Relaxed structures from a DFT study of Cu substituting for Al at the coincidence interface of NiAl(110) with two sheets of graphene

They can include metastable forms and reference structures, such as a clean host or a free molecule. Learned potentials proposed many of the starting structures, and made any amorphous part.

A periodic cell (Al53C80CuNi54), relaxed in r2SCAN+rVV10 with the first 58 atoms held:
188
Lattice="8.5725 0 0 0 12.1234 0 -4.1205 0 20.717" pbc="T T T"
C -2.242 1.199 15.523
C -0.816 1.199 15.523
C 2.044 1.199 15.521
C 3.47 1.199 15.521
C -2.959 2.412 15.52
C -0.099 2.412 15.523
C 1.327 2.412 15.523
C 4.187 2.412 15.52
C -2.242 3.624 15.518
C -0.817 3.624 15.521
C 2.045 3.624 15.52
C 3.47 3.624 15.517
C -2.959 4.836 15.518
C -0.098 4.836 15.52
C 1.327 4.836 15.518
C 4.188 4.836 15.517
C -2.242 6.049 15.521
C -0.816 6.049 15.519
C 2.044 6.049 15.517
C 3.47 6.049 15.518
C -2.959 7.262 15.518
C -0.098 7.261 15.52
C 1.327 7.261 15.518
C 4.188 7.262 15.517
C -2.242 8.473 15.518
C -0.817 8.473 15.521
C 2.045 8.473 15.52
C 3.47 8.473 15.517
C -2.959 9.685 15.52
C -0.099 9.686 15.523
C 1.327 9.686 15.523
C 4.187 9.686 15.52
C -2.242 10.898 15.523
C -0.816 10.898 15.523
C 2.044 10.899 15.521
C 3.47 10.899 15.521
C -2.96 12.11 15.522
C -0.098 12.11 15.523
C 1.327 12.11 15.521
C 4.188 12.11 15.52
Al -2.02 2.006 19.077
Al 0.838 2.009 19.075
Al 3.696 2.007 19.075
Al -2.019 6.049 19.073
Al 0.839 6.049 19.079
Al 3.695 6.049 19.073
Al -2.02 10.091 19.077
Al 0.838 10.088 19.075
Al 3.696 10.09 19.075
Ni -3.449 4.03 19.255
Ni -0.593 4.028 19.253
Ni 2.267 4.027 19.254
Ni -3.449 8.068 19.255
Ni -0.593 8.07 19.253
Ni 2.267 8.07 19.254
Ni -3.45 12.11 19.255
Ni -0.588 12.11 19.254
Ni 2.263 12.11 19.255
Ni 0.672 2.007 0.475
Ni 3.531 2.007 0.476
Ni 6.386 2.007 0.476
Al 2.101 4.028 0.453
Al 4.958 4.028 0.451
Al 7.815 4.028 0.453
Ni 0.672 6.048 0.475
Ni 3.53 6.05 0.476
Ni 6.386 6.049 0.476
Al 2.102 8.069 0.452
Al 4.958 8.07 0.451
Al 7.814 8.069 0.452
Ni 0.671 10.09 0.472
Ni 3.528 10.089 0.47
Ni 6.388 10.089 0.47
Al 2.103 12.111 0.451
Al 4.958 12.109 0.453
Al 7.813 12.111 0.452
Al 2.102 2.008 2.487
Al 4.958 2.004 2.489
Al 7.814 2.008 2.487
Ni 0.672 4.028 2.471
Ni 3.532 4.028 2.469
Ni 6.384 4.028 2.468
Al 2.101 6.048 2.487
Al 7.815 6.048 2.487
Al 4.958 6.053 2.489
Ni 0.671 8.067 2.462
Ni 3.533 8.071 2.474
Ni 6.383 8.071 2.473
Al 2.098 10.09 2.481
Al 4.958 10.09 2.477
Al 7.818 10.09 2.481
Ni 0.672 12.113 2.462
Ni 3.533 12.109 2.474
Ni 6.383 12.109 2.474
Ni 0.672 2.012 4.518
Ni 3.534 2.001 4.518
Ni 6.381 2.001 4.518
Al -0.762 4.028 4.499
Al 2.105 4.029 4.499
Al 4.958 4.029 4.5
Ni 0.672 6.045 4.518
Ni 3.534 6.056 4.517
Ni 6.382 6.056 4.517
Al -0.753 8.066 4.495
Al 2.096 8.066 4.495
Al 4.958 8.1 4.522
Ni 0.672 10.09 4.517
Ni 3.504 10.089 4.481
Ni 6.412 10.091 4.482
Al -0.753 12.115 4.495
Al 2.097 12.114 4.495
Al 4.958 12.081 4.523
Al -0.759 2.002 6.532
Al 2.102 2.003 6.532
Al 4.958 2.012 6.532
Ni 0.671 4.029 6.509
Ni 3.527 4.029 6.509
Ni 6.389 4.028 6.509
Al 4.958 6.045 6.531
Al -0.759 6.055 6.531
Al 2.103 6.056 6.533
Ni 0.671 8.077 6.509
Ni 3.521 8.061 6.51
Ni 6.396 8.06 6.511
Al -0.781 10.091 6.512
Al 2.126 10.09 6.511
Cu 4.957 10.091 6.468
Ni 0.673 12.103 6.509
Ni 3.519 12.121 6.511
Ni 6.396 12.12 6.51
Ni 0.674 2.006 8.446
Ni 3.53 2.003 8.447
Ni 6.384 2.006 8.446
Ni 0.668 6.05 8.446
Ni 3.534 6.053 8.447
Ni 6.385 6.053 8.445
Ni 0.673 10.091 8.421
Ni 3.518 10.091 8.415
Ni 6.395 10.088 8.414
Al -0.759 4.027 8.627
Al 2.103 4.03 8.622
Al 4.958 4.028 8.63
Al -0.758 8.076 8.626
Al 2.102 8.072 8.621
Al 4.958 8.09 8.584
Al -0.76 12.106 8.622
Al 2.101 12.106 8.628
Al 4.959 12.091 8.582
C -1.512 0.017 12.178
C 1.349 0.017 12.175
C 2.774 0.017 12.174
C 5.635 0.017 12.177
C -0.794 1.23 12.181
C 0.63 1.23 12.179
C 3.493 1.23 12.177
C 4.917 1.23 12.179
C -1.513 2.441 12.182
C 1.35 2.442 12.181
C 2.773 2.442 12.18
C 5.636 2.441 12.182
C -0.794 3.654 12.181
C 0.631 3.654 12.181
C 3.492 3.654 12.181
C 4.917 3.654 12.18
C -1.513 4.867 12.182
C 1.349 4.867 12.18
C 2.774 4.867 12.179
C 5.636 4.867 12.182
C -0.793 6.079 12.182
C 0.63 6.079 12.177
C 3.493 6.079 12.177
C 4.917 6.079 12.181
C -1.512 7.291 12.178
C 1.349 7.291 12.176
C 2.774 7.291 12.175
C 5.636 7.291 12.177
C -0.794 8.504 12.175
C 0.631 8.504 12.175
C 3.492 8.504 12.175
C 4.917 8.504 12.173
C -1.513 9.716 12.175
C 1.35 9.716 12.175
C 2.774 9.716 12.175
C 5.636 9.716 12.174
C -0.794 10.928 12.177
C 0.63 10.928 12.175
C 3.493 10.928 12.174
C 4.917 10.928 12.175

A periodic cell (Al53C80CuNi54), relaxed in r2SCAN+rVV10 with the first 58 atoms held:
188
Lattice="8.5725 0 0 0 12.1234 0 -4.1205 0 20.717" pbc="T T T"
C -2.242 1.199 15.523
C -0.816 1.199 15.523
C 2.044 1.199 15.521
C 3.47 1.199 15.521
C -2.959 2.412 15.52
C -0.099 2.412 15.523
C 1.327 2.412 15.523
C 4.187 2.412 15.52
C -2.242 3.624 15.518
C -0.817 3.624 15.521
C 2.045 3.624 15.52
C 3.47 3.624 15.517
C -2.959 4.836 15.518
C -0.098 4.836 15.52
C 1.327 4.836 15.518
C 4.188 4.836 15.517
C -2.242 6.049 15.521
C -0.816 6.049 15.519
C 2.044 6.049 15.517
C 3.47 6.049 15.518
C -2.959 7.262 15.518
C -0.098 7.261 15.52
C 1.327 7.261 15.518
C 4.188 7.262 15.517
C -2.242 8.473 15.518
C -0.817 8.473 15.521
C 2.045 8.473 15.52
C 3.47 8.473 15.517
C -2.959 9.685 15.52
C -0.099 9.686 15.523
C 1.327 9.686 15.523
C 4.187 9.686 15.52
C -2.242 10.898 15.523
C -0.816 10.898 15.523
C 2.044 10.899 15.521
C 3.47 10.899 15.521
C -2.96 12.11 15.522
C -0.098 12.11 15.523
C 1.327 12.11 15.521
C 4.188 12.11 15.52
Al -2.02 2.006 19.077
Al 0.838 2.009 19.075
Al 3.696 2.007 19.075
Al -2.019 6.049 19.073
Al 0.839 6.049 19.079
Al 3.695 6.049 19.073
Al -2.02 10.091 19.077
Al 0.838 10.088 19.075
Al 3.696 10.09 19.075
Ni -3.449 4.03 19.255
Ni -0.593 4.028 19.253
Ni 2.267 4.027 19.254
Ni -3.449 8.068 19.255
Ni -0.593 8.07 19.253
Ni 2.267 8.07 19.254
Ni -3.45 12.11 19.255
Ni -0.588 12.11 19.254
Ni 2.263 12.11 19.255
Ni 0.671 2.008 0.475
Ni 3.531 2.009 0.476
Ni 6.386 2.009 0.476
Al 2.102 4.027 0.452
Al 4.958 4.029 0.451
Al 7.814 4.028 0.452
Ni 0.672 6.049 0.472
Ni 3.527 6.049 0.47
Ni 6.389 6.049 0.47
Al 2.102 8.07 0.452
Al 4.958 8.068 0.451
Al 7.814 8.07 0.452
Ni 0.672 10.09 0.475
Ni 3.531 10.089 0.476
Ni 6.386 10.089 0.476
Al 2.101 12.111 0.452
Al 4.958 12.111 0.453
Al 7.814 12.111 0.453
Al 2.102 2.008 2.487
Al 4.958 2.012 2.489
Al 7.814 2.007 2.487
Ni 0.671 4.026 2.462
Ni 3.533 4.03 2.474
Ni 6.383 4.03 2.473
Al 2.097 6.049 2.481
Al 4.958 6.049 2.477
Al 7.819 6.049 2.481
Ni 0.672 8.072 2.462
Ni 3.533 8.068 2.474
Ni 6.383 8.068 2.474
Al 2.102 10.091 2.487
Al 4.958 10.086 2.489
Al 7.814 10.091 2.487
Ni 0.672 12.111 2.471
Ni 3.532 12.111 2.469
Ni 6.384 12.111 2.469
Ni 0.671 2.004 4.518
Ni 3.535 2.015 4.517
Ni 6.382 2.015 4.518
Al -0.753 4.025 4.495
Al 2.096 4.024 4.495
Al 4.958 4.059 4.522
Ni 0.672 6.049 4.517
Ni 3.503 6.048 4.48
Ni 6.413 6.05 4.48
Al 4.958 8.039 4.522
Al -0.753 8.074 4.495
Al 2.097 8.073 4.495
Ni 0.672 10.095 4.518
Ni 3.534 10.083 4.518
Ni 6.381 10.083 4.518
Al -0.761 12.11 4.499
Al 2.105 12.111 4.499
Al 4.958 12.111 4.5
Al -0.759 2.014 6.532
Al 2.103 2.015 6.532
Al 4.957 2.004 6.532
Ni 0.671 4.036 6.509
Ni 3.521 4.02 6.51
Ni 6.396 4.018 6.511
Al -0.782 6.049 6.511
Al 2.126 6.049 6.513
Cu 4.958 6.049 6.466
Ni 0.672 8.062 6.509
Ni 3.52 8.08 6.511
Ni 6.395 8.079 6.51
Al -0.759 10.084 6.533
Al 2.103 10.084 6.532
Al 4.958 10.095 6.532
Ni 0.672 12.111 6.51
Ni 3.526 12.111 6.509
Ni 6.389 12.111 6.509
Ni 0.673 2.009 8.446
Ni 3.53 2.011 8.447
Ni 6.385 2.013 8.446
Ni 0.668 6.049 8.421
Ni 3.524 6.05 8.415
Ni 6.395 6.048 8.413
Ni 0.674 10.089 8.446
Ni 3.53 10.087 8.447
Ni 6.384 10.085 8.446
Al -0.758 4.033 8.626
Al 2.102 4.035 8.621
Al 4.958 4.047 8.585
Al -0.758 8.066 8.625
Al 2.102 8.063 8.623
Al 4.958 8.051 8.585
Al -0.76 12.111 8.623
Al 2.103 12.111 8.628
Al 4.959 12.111 8.628
C -1.531 0.016 12.184
C 1.33 0.016 12.181
C 2.755 0.016 12.18
C 5.616 0.016 12.184
C -0.813 1.228 12.184
C 0.611 1.228 12.181
C 3.474 1.229 12.181
C 4.898 1.228 12.183
C -1.532 2.44 12.18
C 1.331 2.44 12.18
C 2.755 2.44 12.179
C 5.617 2.44 12.18
C -0.813 3.653 12.176
C 0.612 3.653 12.177
C 3.473 3.653 12.176
C 4.898 3.653 12.174
C -1.532 4.866 12.175
C 1.33 4.865 12.173
C 2.755 4.865 12.172
C 5.617 4.865 12.174
C -0.813 6.077 12.176
C 0.611 6.077 12.172
C 3.474 6.077 12.171
C 4.897 6.077 12.173
C -1.531 7.289 12.175
C 1.33 7.29 12.173
C 2.755 7.29 12.172
C 5.617 7.289 12.174
C -0.813 8.502 12.176
C 0.612 8.502 12.177
C 3.473 8.502 12.176
C 4.898 8.502 12.174
C -1.532 9.715 12.18
C 1.331 9.715 12.18
C 2.755 9.715 12.179
C 5.617 9.715 12.18
C -0.813 10.926 12.183
C 0.611 10.926 12.181
C 3.474 10.926 12.181
C 4.898 10.926 12.183

A periodic cell (Al53C80CuNi54), relaxed in r2SCAN+rVV10 with the first 58 atoms held:
188
Lattice="8.5725 0 0 0 12.1234 0 -4.1205 0 20.717" pbc="T T T"
C -2.242 1.199 15.523
C -0.816 1.199 15.523
C 2.044 1.199 15.521
C 3.47 1.199 15.521
C -2.959 2.412 15.52
C -0.099 2.412 15.523
C 1.327 2.412 15.523
C 4.187 2.412 15.52
C -2.242 3.624 15.518
C -0.817 3.624 15.521
C 2.045 3.624 15.52
C 3.47 3.624 15.517
C -2.959 4.836 15.518
C -0.098 4.836 15.52
C 1.327 4.836 15.518
C 4.188 4.836 15.517
C -2.242 6.049 15.521
C -0.816 6.049 15.519
C 2.044 6.049 15.517
C 3.47 6.049 15.518
C -2.959 7.262 15.518
C -0.098 7.261 15.52
C 1.327 7.261 15.518
C 4.188 7.262 15.517
C -2.242 8.473 15.518
C -0.817 8.473 15.521
C 2.045 8.473 15.52
C 3.47 8.473 15.517
C -2.959 9.685 15.52
C -0.099 9.686 15.523
C 1.327 9.686 15.523
C 4.187 9.686 15.52
C -2.242 10.898 15.523
C -0.816 10.898 15.523
C 2.044 10.899 15.521
C 3.47 10.899 15.521
C -2.96 12.11 15.522
C -0.098 12.11 15.523
C 1.327 12.11 15.521
C 4.188 12.11 15.52
Al -2.02 2.006 19.077
Al 0.838 2.009 19.075
Al 3.696 2.007 19.075
Al -2.019 6.049 19.073
Al 0.839 6.049 19.079
Al 3.695 6.049 19.073
Al -2.02 10.091 19.077
Al 0.838 10.088 19.075
Al 3.696 10.09 19.075
Ni -3.449 4.03 19.255
Ni -0.593 4.028 19.253
Ni 2.267 4.027 19.254
Ni -3.449 8.068 19.255
Ni -0.593 8.07 19.253
Ni 2.267 8.07 19.254
Ni -3.45 12.11 19.255
Ni -0.588 12.11 19.254
Ni 2.263 12.11 19.255
Ni 0.672 2.008 0.477
Ni 3.53 2.008 0.478
Ni 6.387 2.008 0.478
Al 2.1 4.028 0.454
Al 4.958 4.029 0.453
Al 7.816 4.028 0.454
Ni 0.672 6.048 0.477
Ni 3.529 6.049 0.478
Ni 6.388 6.049 0.478
Al 2.101 8.069 0.452
Al 4.958 8.069 0.451
Al 7.816 8.069 0.452
Ni 0.672 10.09 0.471
Ni 3.53 10.09 0.47
Ni 6.387 10.09 0.47
Al 2.101 12.111 0.451
Al 4.958 12.111 0.453
Al 7.815 12.111 0.452
Al 2.103 2.009 2.492
Al 4.958 2.009 2.491
Al 7.813 2.009 2.492
Ni 0.672 4.028 2.473
Ni 3.529 4.029 2.471
Ni 6.387 4.029 2.471
Al 2.103 6.048 2.492
Al 4.958 6.048 2.49
Al 7.814 6.048 2.492
Ni 0.672 8.067 2.466
Ni 3.531 8.07 2.468
Ni 6.386 8.07 2.468
Al 2.099 10.09 2.48
Al 4.958 10.09 2.48
Al 7.817 10.09 2.481
Ni 0.672 12.113 2.466
Ni 3.53 12.11 2.469
Ni 6.386 12.11 2.469
Ni 0.672 2.01 4.521
Ni 3.536 2.01 4.533
Ni 6.38 2.01 4.533
Al -0.757 4.029 4.508
Al 2.101 4.029 4.508
Al 4.958 4.029 4.501
Ni 0.673 6.048 4.521
Ni 3.536 6.048 4.533
Ni 6.38 6.048 4.532
Al -0.756 8.068 4.494
Al 2.101 8.069 4.494
Al 4.958 8.069 4.499
Ni 0.672 10.091 4.51
Ni 3.528 10.091 4.504
Ni 6.389 10.09 4.505
Al -0.756 12.113 4.495
Al 2.1 12.113 4.494
Al 4.958 12.112 4.499
Al -0.752 2.003 6.534
Al 2.097 2.003 6.534
Ni 0.672 4.029 6.532
Ni 3.519 4.029 6.503
Ni 6.398 4.029 6.503
Al -0.753 6.055 6.533
Al 2.097 6.054 6.535
Ni 0.672 8.075 6.505
Ni 3.529 8.073 6.5
Ni 6.388 8.073 6.5
Al -0.759 10.091 6.524
Al 2.103 10.091 6.523
Al 4.958 10.091 6.523
Ni 0.673 12.106 6.505
Ni 3.528 12.109 6.5
Ni 6.388 12.108 6.5
Al 4.958 2.018 6.568
Al 4.958 6.04 6.566
Ni 6.418 6.074 8.449
Ni 0.674 10.091 8.437
Ni 3.526 10.092 8.436
Ni 6.389 10.09 8.435
Ni 0.673 2.021 8.453
Ni 3.498 1.983 8.451
Ni 6.418 1.985 8.451
Cu 4.959 4.029 8.538
Ni 0.669 6.037 8.453
Ni 3.501 6.075 8.451
Al -0.802 4.029 8.635
Al 2.147 4.031 8.63
Al -0.754 8.073 8.625
Al 2.098 8.07 8.622
Al 4.959 8.08 8.616
Al -0.755 12.109 8.622
Al 2.098 12.11 8.627
Al 4.959 12.103 8.615
C 4.832 3.644 12.146
C 5.55 4.857 12.149
C -1.598 0.007 12.178
C 1.264 0.007 12.177
C 2.688 0.007 12.174
C 5.55 0.007 12.177
C -0.879 1.22 12.172
C 0.545 1.22 12.171
C 3.407 1.22 12.167
C 4.831 1.22 12.166
C -1.598 2.432 12.16
C 1.264 2.432 12.165
C 2.688 2.432 12.161
C 5.55 2.432 12.155
C -0.879 3.644 12.156
C 0.545 3.644 12.16
C 3.407 3.644 12.152
C -1.598 4.857 12.155
C 1.264 4.857 12.159
C 2.688 4.857 12.154
C -0.879 6.069 12.166
C 0.545 6.069 12.164
C 3.407 6.069 12.156
C 4.831 6.069 12.156
C -1.598 7.281 12.17
C 1.264 7.281 12.171
C 2.688 7.281 12.168
C 5.55 7.281 12.168
C -0.879 8.494 12.177
C 0.545 8.494 12.178
C 3.407 8.494 12.177
C 4.832 8.494 12.175
C -1.598 9.706 12.182
C 1.264 9.706 12.182
C 2.688 9.706 12.182
C 5.55 9.706 12.182
C -0.879 10.918 12.183
C 0.545 10.918 12.181
C 3.407 10.918 12.18
C 4.831 10.918 12.182

A periodic cell (Al53C80CuNi54), relaxed in r2SCAN+rVV10 with the first 58 atoms held:
188
Lattice="8.5725 0 0 0 12.1234 0 -4.1205 0 20.717" pbc="T T T"
C -2.242 1.199 15.523
C -0.816 1.199 15.523
C 2.044 1.199 15.521
C 3.47 1.199 15.521
C -2.959 2.412 15.52
C -0.099 2.412 15.523
C 1.327 2.412 15.523
C 4.187 2.412 15.52
C -2.242 3.624 15.518
C -0.817 3.624 15.521
C 2.045 3.624 15.52
C 3.47 3.624 15.517
C -2.959 4.836 15.518
C -0.098 4.836 15.52
C 1.327 4.836 15.518
C 4.188 4.836 15.517
C -2.242 6.049 15.521
C -0.816 6.049 15.519
C 2.044 6.049 15.517
C 3.47 6.049 15.518
C -2.959 7.262 15.518
C -0.098 7.261 15.52
C 1.327 7.261 15.518
C 4.188 7.262 15.517
C -2.242 8.473 15.518
C -0.817 8.473 15.521
C 2.045 8.473 15.52
C 3.47 8.473 15.517
C -2.959 9.685 15.52
C -0.099 9.686 15.523
C 1.327 9.686 15.523
C 4.187 9.686 15.52
C -2.242 10.898 15.523
C -0.816 10.898 15.523
C 2.044 10.899 15.521
C 3.47 10.899 15.521
C -2.96 12.11 15.522
C -0.098 12.11 15.523
C 1.327 12.11 15.521
C 4.188 12.11 15.52
Al -2.02 2.006 19.077
Al 0.838 2.009 19.075
Al 3.696 2.007 19.075
Al -2.019 6.049 19.073
Al 0.839 6.049 19.079
Al 3.695 6.049 19.073
Al -2.02 10.091 19.077
Al 0.838 10.088 19.075
Al 3.696 10.09 19.075
Ni -3.449 4.03 19.255
Ni -0.593 4.028 19.253
Ni 2.267 4.027 19.254
Ni -3.449 8.068 19.255
Ni -0.593 8.07 19.253
Ni 2.267 8.07 19.254
Ni -3.45 12.11 19.255
Ni -0.588 12.11 19.254
Ni 2.263 12.11 19.255
Ni 0.671 2.008 0.477
Ni 3.53 2.008 0.478
Ni 6.386 2.008 0.478
Al 2.1 4.028 0.454
Al 4.958 4.029 0.453
Al 7.816 4.028 0.454
Ni 0.672 6.049 0.477
Ni 3.528 6.049 0.477
Ni 6.388 6.049 0.478
Al 2.101 8.069 0.452
Al 4.958 8.069 0.451
Al 7.815 8.069 0.452
Ni 0.671 10.09 0.471
Ni 3.529 10.09 0.47
Ni 6.387 10.09 0.47
Al 2.101 12.111 0.451
Al 4.958 12.111 0.453
Al 7.815 12.111 0.452
Al 2.103 2.01 2.492
Al 4.958 2.009 2.491
Al 7.813 2.01 2.492
Ni 0.672 4.029 2.473
Ni 3.529 4.029 2.471
Ni 6.387 4.029 2.471
Al 2.102 6.048 2.491
Al 4.958 6.048 2.49
Al 7.813 6.048 2.492
Ni 0.672 8.067 2.466
Ni 3.53 8.07 2.468
Ni 6.385 8.07 2.468
Al 2.099 10.091 2.48
Al 4.958 10.091 2.48
Al 7.817 10.091 2.48
Ni 0.672 12.114 2.466
Ni 3.53 12.111 2.469
Ni 6.385 12.111 2.469
Ni 0.671 2.01 4.521
Ni 3.536 2.011 4.533
Ni 6.38 2.011 4.533
Al -0.757 4.03 4.508
Al 2.1 4.029 4.508
Al 4.958 4.029 4.501
Ni 0.672 6.049 4.52
Ni 3.536 6.048 4.532
Ni 6.38 6.048 4.532
Al -0.757 8.069 4.494
Al 2.1 8.069 4.494
Al 4.958 8.07 4.499
Ni 0.672 10.091 4.51
Ni 3.527 10.092 4.505
Ni 6.388 10.091 4.504
Al -0.757 12.113 4.494
Al 2.1 12.114 4.495
Al 4.958 12.113 4.499
Al -0.754 2.005 6.533
Al 2.096 2.004 6.534
Ni 0.672 4.03 6.532
Ni 3.518 4.029 6.503
Ni 6.397 4.03 6.503
Al -0.753 6.056 6.534
Al 2.096 6.056 6.532
Ni 0.672 8.076 6.505
Ni 3.528 8.074 6.5
Ni 6.387 8.074 6.499
Al -0.76 10.091 6.523
Al 2.102 10.092 6.523
Al 4.958 10.092 6.523
Ni 0.67 12.107 6.505
Ni 3.528 12.109 6.499
Ni 6.388 12.109 6.5
Al 4.958 2.019 6.568
Al 4.958 6.041 6.566
Ni 3.497 1.986 8.45
Ni 3.498 6.076 8.449
Ni 0.67 10.093 8.436
Ni 3.526 10.09 8.435
Ni 6.391 10.093 8.436
Ni 0.67 2.022 8.452
Ni 6.419 1.984 8.452
Cu 4.957 4.029 8.538
Ni 0.675 6.038 8.452
Ni 6.414 6.076 8.451
Al -0.803 4.032 8.63
Al 2.146 4.029 8.635
Al -0.754 8.071 8.622
Al 2.097 8.074 8.626
Al 4.958 8.081 8.616
Al -0.754 12.111 8.627
Al 2.099 12.111 8.624
Al 4.956 12.104 8.614
C 4.909 3.642 12.146
C 4.19 4.854 12.15
C -1.521 0.005 12.175
C -0.096 0.005 12.177
C 2.765 0.005 12.178
C 4.19 0.005 12.177
C -2.239 1.218 12.167
C 0.623 1.218 12.172
C 2.047 1.218 12.173
C 4.909 1.218 12.166
C -1.52 2.429 12.161
C -0.097 2.429 12.166
C 2.766 2.429 12.162
C 4.19 2.429 12.156
C -2.239 3.642 12.151
C 0.622 3.642 12.162
C 2.047 3.642 12.158
C -1.521 4.854 12.153
C -0.096 4.854 12.159
C 2.766 4.855 12.156
C -2.24 6.066 12.156
C 0.623 6.066 12.164
C 2.047 6.066 12.166
C 4.909 6.066 12.156
C -1.521 7.279 12.167
C -0.096 7.279 12.171
C 2.766 7.278 12.171
C 4.19 7.278 12.167
C -2.239 8.491 12.176
C 0.622 8.491 12.179
C 2.047 8.491 12.177
C 4.909 8.491 12.174
C -1.52 9.704 12.181
C -0.096 9.704 12.183
C 2.766 9.704 12.182
C 4.19 9.704 12.182
C -2.239 10.915 12.18
C 0.623 10.915 12.182
C 2.047 10.915 12.184
C 4.909 10.916 12.182

A periodic cell (Al54C80Ni54), relaxed in r2SCAN+rVV10 with the first 58 atoms held:
188
Lattice="8.5725 0 0 0 12.1234 0 -4.1205 0 20.717" pbc="T T T"
C -2.242 1.199 15.523
C -0.816 1.199 15.523
C 2.044 1.199 15.521
C 3.47 1.199 15.521
C -2.959 2.412 15.52
C -0.099 2.412 15.523
C 1.327 2.412 15.523
C 4.187 2.412 15.52
C -2.242 3.624 15.518
C -0.817 3.624 15.521
C 2.045 3.624 15.52
C 3.47 3.624 15.517
C -2.959 4.836 15.518
C -0.098 4.836 15.52
C 1.327 4.836 15.518
C 4.188 4.836 15.517
C -2.242 6.049 15.521
C -0.816 6.049 15.519
C 2.044 6.049 15.517
C 3.47 6.049 15.518
C -2.959 7.262 15.518
C -0.098 7.261 15.52
C 1.327 7.261 15.518
C 4.188 7.262 15.517
C -2.242 8.473 15.518
C -0.817 8.473 15.521
C 2.045 8.473 15.52
C 3.47 8.473 15.517
C -2.959 9.685 15.52
C -0.099 9.686 15.523
C 1.327 9.686 15.523
C 4.187 9.686 15.52
C -2.242 10.898 15.523
C -0.816 10.898 15.523
C 2.044 10.899 15.521
C 3.47 10.899 15.521
C -2.96 12.11 15.522
C -0.098 12.11 15.523
C 1.327 12.11 15.521
C 4.188 12.11 15.52
Al -2.02 2.006 19.077
Al 0.838 2.009 19.075
Al 3.696 2.007 19.075
Al -2.019 6.049 19.073
Al 0.839 6.049 19.079
Al 3.695 6.049 19.073
Al -2.02 10.091 19.077
Al 0.838 10.088 19.075
Al 3.696 10.09 19.075
Ni -3.449 4.03 19.255
Ni -0.593 4.028 19.253
Ni 2.267 4.027 19.254
Ni -3.449 8.068 19.255
Ni -0.593 8.07 19.253
Ni 2.267 8.07 19.254
Ni -3.45 12.11 19.255
Ni -0.588 12.11 19.254
Ni 2.263 12.11 19.255
Ni 0.672 2.007 0.474
Ni 3.53 2.008 0.474
Ni 6.387 2.008 0.474
Al 2.101 4.028 0.451
Al 4.958 4.028 0.45
Al 7.816 4.028 0.451
Ni 0.672 6.049 0.474
Ni 3.529 6.049 0.474
Ni 6.388 6.049 0.474
Al 2.101 8.069 0.451
Al 4.958 8.069 0.45
Al 7.816 8.069 0.451
Ni 0.672 10.09 0.474
Ni 3.53 10.09 0.474
Ni 6.387 10.089 0.474
Al 2.101 12.11 0.451
Al 4.958 12.11 0.452
Al 7.815 12.11 0.451
Al 2.101 2.007 2.485
Al 4.958 2.007 2.485
Al 7.815 2.007 2.485
Ni 0.672 4.028 2.467
Ni 3.529 4.028 2.467
Ni 6.387 4.028 2.467
Al 2.1 6.049 2.485
Al 4.958 6.049 2.485
Al 7.816 6.048 2.485
Ni 0.672 8.069 2.467
Ni 3.529 8.069 2.467
Ni 6.387 8.069 2.467
Al 2.101 10.09 2.485
Al 4.958 10.09 2.485
Al 7.815 10.09 2.485
Ni 0.672 12.11 2.467
Ni 3.529 12.11 2.467
Ni 6.387 12.11 2.467
Ni 0.672 2.007 4.515
Ni 3.529 2.007 4.515
Ni 6.387 2.007 4.515
Al -0.757 4.028 4.497
Al 2.101 4.028 4.497
Al 4.958 4.028 4.497
Ni 0.671 6.048 4.515
Ni 3.529 6.048 4.515
Ni 6.387 6.048 4.515
Al -0.757 8.069 4.497
Al 2.101 8.069 4.497
Al 4.958 8.069 4.497
Ni 0.672 10.089 4.515
Ni 3.529 10.09 4.515
Ni 6.387 10.089 4.515
Al -0.757 12.11 4.497
Al 2.1 12.11 4.497
Al 4.958 12.11 4.497
Al -0.757 2.008 6.531
Al 2.1 2.007 6.531
Al 4.958 2.007 6.531
Ni 0.672 4.028 6.508
Ni 3.529 4.028 6.508
Ni 6.386 4.028 6.508
Al -0.757 6.048 6.532
Al 2.101 6.048 6.53
Al 4.958 6.048 6.53
Ni 0.672 8.069 6.508
Ni 3.529 8.069 6.508
Ni 6.386 8.069 6.508
Al -0.757 10.089 6.53
Al 2.1 10.09 6.531
Al 4.958 10.09 6.531
Ni 0.671 12.11 6.509
Ni 3.529 12.11 6.508
Ni 6.388 12.11 6.509
Ni 0.67 2.006 8.444
Ni 3.529 2.009 8.444
Ni 6.388 2.007 8.445
Ni 0.675 6.048 8.445
Ni 3.53 6.048 8.442
Ni 6.383 6.048 8.445
Ni 0.67 10.09 8.444
Ni 3.529 10.088 8.444
Ni 6.389 10.09 8.445
Al -0.757 4.03 8.622
Al 2.1 4.027 8.626
Al 4.958 4.027 8.626
Al -0.757 8.067 8.622
Al 2.1 8.07 8.626
Al 4.958 8.07 8.626
Al -0.757 12.11 8.628
Al 2.102 12.11 8.624
Al 4.957 12.11 8.623
C -1.529 0 12.18
C -0.104 0.001 12.18
C 2.757 0.001 12.183
C 4.182 0.001 12.184
C -2.248 1.213 12.181
C 0.614 1.213 12.181
C 2.038 1.213 12.184
C 4.9 1.213 12.183
C -1.529 2.425 12.181
C -0.105 2.425 12.182
C 2.757 2.425 12.183
C 4.181 2.425 12.182
C -2.248 3.637 12.181
C 0.614 3.637 12.181
C 2.038 3.637 12.181
C 4.9 3.637 12.179
C -1.529 4.85 12.179
C -0.105 4.85 12.179
C 2.757 4.85 12.181
C 4.181 4.85 12.182
C -2.248 6.062 12.179
C 0.615 6.062 12.179
C 2.038 6.062 12.183
C 4.9 6.062 12.182
C -1.529 7.274 12.179
C -0.105 7.274 12.179
C 2.757 7.274 12.181
C 4.181 7.274 12.182
C -2.248 8.487 12.181
C 0.614 8.487 12.181
C 2.038 8.487 12.181
C 4.9 8.487 12.179
C -1.529 9.699 12.181
C -0.105 9.699 12.182
C 2.758 9.7 12.183
C 4.181 9.7 12.182
C -2.248 10.911 12.181
C 0.614 10.911 12.181
C 2.038 10.911 12.184
C 4.9 10.911 12.183
